Computed values

Task: estimate the GAM result for the (100) surface of ScCo2BSi in I4mm (3.6 Å film).
Answer: theoretical electronic band gap 0.00 eV